With PBE0, we obtain for Ge on Zr's site next to Ge on Zr's site in monoclinic ZrO2 in P21/c a complex binding energy (Ge_Zr^{0} + Ge_Zr^{+1} → (Ge_Zr–Ge_Zr)^{+1}, positive means attraction) of 0.56 eV, a complex binding energy (Ge_Zr^{0} + Ge_Zr^{0} → (Ge_Zr–Ge_Zr)^{0}, positive means attraction) of 0.41 eV, a complex binding energy (Ge_Zr^{-2} + Ge_Zr^{0} → (Ge_Zr–Ge_Zr)^{-2}, positive means attraction) of 0.43 eV and a complex binding energy (Ge_Zr^{-2} + Ge_Zr^{-2} → (Ge_Zr–Ge_Zr)^{-4}, positive means attraction) of -0.38 eV.
With HSE06, we obtain for O on C's site next to O on C's site in C in Fd-3m a complex binding energy (O_C^{+1} + O_C^{+1} → (O_C–O_C)^{+2}, positive means attraction) of 4.49 eV, a complex binding energy (O_C^{0} + O_C^{+1} → (O_C–O_C)^{+1}, positive means attraction) of 4.99 eV, a complex binding energy (O_C^{0} + O_C^{0} → (O_C–O_C)^{0}, positive means attraction) of 4.90 eV, a complex binding energy (O_C^{-1} + O_C^{0} → (O_C–O_C)^{-1}, positive means attraction) of 4.84 eV and a complex binding energy (O_C^{-1} + O_C^{-1} → (O_C–O_C)^{-2}, positive means attraction) of 4.04 eV.
Calculations on Hf on Al's site next to Sc on Al's site in wurtzite AlN in P63mc with PBE0 yield a complex binding energy (Hf_Al^{+1} + Sc_Al^{0} → (Hf_Al–Sc_Al)^{+1}, positive means attraction) of 0.01 eV, a complex binding energy (Hf_Al^{0} + Sc_Al^{0} → (Hf_Al–Sc_Al)^{0}, positive means attraction) of 0.53 eV and a complex binding energy (Hf_Al^{-1} + Sc_Al^{0} → (Hf_Al–Sc_Al)^{-1}, positive means attraction) of 0.78 eV.
With HSE06, we obtain for a vacancy–tantalum defect pair (Va_O–Ta_Sn) in cassiterite (SnO2) a complex binding energy (Ta_Sn^{+1} + Va_O^{+2} → (Ta_Sn–Va_O)^{+3}, positive means attraction) of -0.77 eV and a complex binding energy (Ta_Sn^{+1} + Va_O^{0} → (Ta_Sn–Va_O)^{+1}, positive means attraction) of -0.41 eV.